r2SCAN+rVV10 predicts that F-43m GaSb(110) on R-3m SrCN2(11-20) has a work of separation of 0.695 J/m², a shortest distance across of 2.03 Å and an interface dipole of 2.25 eV.

r2SCAN+rVV10 predicts that Ta2Se (001) with a dicobalt silicide (001) overlayer has a work of separation of 0.956 J/m², a shortest distance across of 2.32 Å and a contact potential of 0.971 eV.

r2SCAN+rVV10 predicts that the hafnium oxide (110) (polar orthorhombic hafnia type)/gold (111) interface (remark: this method failed a lab check: a work of adhesion's change between two substrates) has a work of separation of 1.04 J/m², a work of adhesion (at most twice the metal's surface energy) of 1.04 J/m² and a contact angle of 98.5 degrees.

r2SCAN+rVV10 predicts that boron suboxide (0001) with a platinum (111) overlayer has a shortest distance across of 2.05 Å and an interface dipole of 0.325 eV.

r2SCAN+rVV10 with HSE06 band edges gives the rutile-type magnesium fluoride (110)/ruthenium (0001) interface an electron barrier of 3.16 eV.

r²SCAN predicts that PbGa2O4 (Ama2) has a density of 6.43 g/cm³, an energy above competing phases of 1 meV/atom and a cohesive energy of 4.68 eV/atom.

r2SCAN+rVV10 gives Mg3P2O8 (011) with a gold (111) overlayer (remark: this method failed a lab check: work of separation) a work of separation of 0.382 J/m².

r2SCAN+rVV10 predicts that erbium (0001) with a NdPt2 (111) overlayer has a work of separation of 3.21 J/m², a shortest distance across of 2.67 Å and a contact potential of 0.643 eV.

r2SCAN+rVV10 gives BaMg2P2 (0001) with a KInTe2 (100) overlayer a work of separation of 0.358 J/m², a shortest distance across of 2.89 Å and an interface dipole of 0.0414 eV.

r2SCAN+rVV10 with HSE06 band edges predicts that the titanium dioxide (110) [P42/mnm]/SrAu2O4 (112) heterointerface has a valence offset (film less substrate) of -1.27 eV and a conduction offset (film less substrate) of -1.02 eV.

HSE06 + spin-orbit coupling predicts that Si0.125Ge0.875/Si on Ge(001) has an electron barrier from the first layer into the second of -0.789 eV, a hole barrier from the first layer into the second of 0.446 eV, a theoretical first layer's gap of 0.811 eV and a theoretical second layer's gap of 0.469 eV.

HSE06 + spin-orbit coupling predicts that a germanium/silicon heterostructure, strained to Si0.3125Ge0.6875 (001) has an electron barrier from the first layer into the second of -0.715 eV, a hole barrier from the first layer into the second of 0.685 eV, a theoretical first layer's gap of 0.699 eV and a theoretical second layer's gap of 0.669 eV. In experiments on the interface of Ge with Si, the valence band offset is 0.78 eV (in size, unstrained, derived from SiGe alloy core levels assumed as reference, spatially resolved EELS). In experiments on the interface of Si with Ge, the conduction band offset is 0.16 eV (in size, electron affinity difference from n-n heterojunction barriers, thermal activation energy).